TiSi2(s) formation via TiCl4(g) + 4 Si2H6(g) → TiSi2(s) + 2 SiCl2(g) + 4 H2(g) + 4 SiH4(g) | ωB97M(2) with measured sublimation enthalpies and rev-vdW-DF2's formation energy of the solid (remark: the same calculation in ωB97M-V missed its lab check) | ΔHr at 298 K: 1.17 eV
reaction Rh(EtCp)(chd)(g) + 13/2 O3(g) → Rh(s) + C6H6(g) + 7 CO2(g) + 11/2 H2O(g), chd: 1,3-cyclohexadiene | ωB97M-V with measured sublimation enthalpies (remark: this method missed its lab check) | ΔHr at 298 K: -55.14 eV
MoSi2(s) formation via MoBr4(g) + 12 SiH2Cl2(g) → MoSi2(s) + 8 SiHCl3(g) + 2 SiBr2(g) + 8 H2(g) | ωB97M-V with measured sublimation enthalpies and rev-vdW-DF2's formation energy of the solid (remark: this method missed its lab check) | ΔHr at 298 K: -2.55 eV
reaction Ni(tmeda)Cl2(g) + 2 AlH3(N(CH3)3)(g) → Ni(s) + 2 AlCl(g) + 2 N(CH3)3(g) + 2 C2H2(g) + 2 HCN(g) + 8 H2(g), tmeda: tetramethylethylenediamine | ωB97M-V with measured sublimation enthalpies (remark: this method missed its lab check) | ΔHr at 298 K: 10.33 eV